First-principles data

compound; space group; case; functional; remark; result
tetragonal AgRhTi4(001); P4/mmm; -; r2SCAN; on the Ti side of (001), next to Ti; r²SCAN co-adsorption energy of adjacent H2O fragments -2.95 eV
monoclinic RuS24Ti7; Cm; -; r2SCAN+rVV10; -; mean atomic volume 18.7 A^3/atom
tetragonal GeHf2(112); I4/mcm; -; PBEsol; -; E_vac − EF 3.73 eV
rhombohedral AsInSeZn; R3m; -; r2SCAN; no self-trapped carrier was found; hole self-trapping energy 0.00 eV
triclinic CoPd15Se32; P-1; -; r2SCAN; -; volumetric mass density 6.91 g/cc
lapieite (CuNiS3Sb); -; -; r2SCAN; -; mean atomic volume 18.7 A^3/atom
orthorhombic Cd2SSe2Zn; Cmc2_1; -; HSE06; -; "calculated direct band gap 2.02 eV; calculated fundamental gap including spin–orbit effects 1.94 eV"
monoclinic BSe3Tl; Cc; -; DD-r2SCANH with spin-orbit coupling; -; calculated energy band gap 1.67 eV
triclinic Bi11In20MoSe48; P1; -; r2SCAN+rVV10; -; formation enthalpy -0.49 eV atom⁻¹
ZnPtF6; R-3; (01-12) surface; r2SCAN+rVV10; -; VBM depth below vacuum 8.85 eV
orthorhombic Ga4Rh2Sc5(041); Pbam; -; r2SCAN; -; specific surface energy 1.42 J m⁻²
tetragonal Au2CaMg9; I4_1/amd; -; r2SCAN; -; E_form of the lowest-energy stoichiometric antisite pair 0.53 eV
Sr4Ca11CuO16; I4/mmm; (001) surface; r2SCAN; -; specific surface energy 0.63 J m⁻²
triclinic BaCa7O32Zn24; P1; treated as non-magnetic; B3LYP; -; formation enthalpy -1.95 eV atom⁻¹
hexagonal Sc5Si3; P6_3/mcm; -; r2SCAN; -; "elongation of the equilibrium morphology 1; equilibrium morphology flatness 1.24; percentage area of the main crystallographic form in the equilibrium habit 27 %; surface energy weighted by Wulff facet area fractions 1.565 J m⁻²; ΔEf (5 nm particle) -0.572 eV atom⁻¹; sphericity Ψ of the equilibrium particle shape 0.97"
hexagonal Ge3Mn10Si3; P-62m; -; r2SCAN; -; "maximum local moment m_max 3.36 Bohr magnetons; saturation magnetization 1.60 T; absolute value of the spin polarization at EF 14 %; magnetic energy difference ΔE = E_other − EFM (lowest-energy other order) 47 meV per magnetic atom"
orthorhombic CoCuZr(010); Cmcm; treated as non-magnetic; r2SCAN; -; specific surface energy 2.07 J m⁻²
orthorhombic InNaTe2; Ibam; -; r2SCANh; -; "calculated direct band gap 1.80 eV; calculated fundamental gap including spin–orbit effects 1.54 eV; volumetric mass density 5.08 g/cc; energy above the lowest-energy combination of other phases 9 meV/atom"
SbAsSe3; Pnma; -; r2SCAN; -; formation enthalpy -0.19 eV atom⁻¹
monoclinic Lu2O5Zr(100); C2/c; -; r2SCAN; -; specific surface energy 1.44 J m⁻²
tetragonal As4BeGe2Zn; I-42m; Mg_Ge; a hydrogen-like model (on r2SCAN's band mass); a hydrogen-like estimate; "acceptor CTL w.r.t. VBM 0.02 eV; min(ET − EV, EC − ET) for the deepest defect level 0.10 eV"
LiAl5O8; P4332; -; HSE06; -; calculated direct band gap 7.46 eV
calcium ferrite-type strontium indate; -; Ru_In; r2SCAN, against HSE06's band edges; -; "donor energy level below the bottom of the conduction band 0.73 eV; min(ET − EV, EC − ET) for the deepest defect level 1.66 eV"
FeRh4Ge2; R-3m; -; r2SCAN; -; "modulus of rigidity (G) 84 GPa; E-modulus 221 GPa"